DFT results

crystal & system & method & remark & binding energy (positive if bound) relative to 2 free F atoms (charge 0 before and after) [eV] \\
\hline
V_O with 2 added F near the a-Al2O3/a-InGaZnO4 interface & 1.2 Å into the amorphous Al2O3 from interface 1 & hybrid DFT (HSE06) & one site in one model; includes a wider rearrangement of the stack; not checked against measurements & 9.37 \\
V_O–2F complex near the a-SiO2/a-InGaZnO4 interface in model 2 & 0.5 Å into the amorphous InGaZnO4 from interface 2 & DFT (r2SCAN) & one site in one model; not checked against measurements & 10.71 \\
V_O with 2 added F near the a-HfO2/a-In3GaZn2O8 interface & 2.9 Å into the amorphous In3GaZn2O8 from interface 1 & DFT (r2SCAN) & one site in one model; not checked against measurements & 10.13 \\